DFT results

We ran DD-PBE0 + transition-state theory with r2SCAN prefactors on oxygen vacancy in amorphous InGaZnO4 (cooling rate 3 K/ps) (168-atom sample no. 3) (remark: a learned potential made the glass; not checked against measurements) and found that its trap-limited defect diffusivity at 100 °C as log10(D in cm²/s), E_F at the CBM, trapping in charge state 0 is -25.6, its trap-limited defect diffusivity at 200 °C as log10(D in cm²/s), E_F at the CBM, trapping in charge state 0 is -20.3, its trap-limited defect diffusivity at 300 °C as log10(D in cm²/s), E_F at the CBM, trapping in charge state 0 is -16.9 and its trap-limited defect diffusivity at 400 °C as log10(D in cm²/s), E_F at the CBM, trapping in charge state 0 is -14.5.
We ran DD-PBE0 + transition-state theory with r2SCAN prefactors on O-site vacancy in 1:1 Ga:Zn amorphous oxide (cation atomic ratio) (162-atom sample no. 2) (remark: a learned potential made the glass; not checked against measurements; corrected for the glass's own relaxation) and found that its trap-limited defect diffusivity at 100 °C as log10(D in cm²/s), E_F at the CBM, trapping in charge state 0 is -35.1, its trap-limited defect diffusivity at 200 °C as log10(D in cm²/s), E_F at the CBM, trapping in charge state 0 is -28.0, its trap-limited defect diffusivity at 300 °C as log10(D in cm²/s), E_F at the CBM, trapping in charge state 0 is -23.4 and its trap-limited defect diffusivity at 400 °C as log10(D in cm²/s), E_F at the CBM, trapping in charge state 0 is -20.2.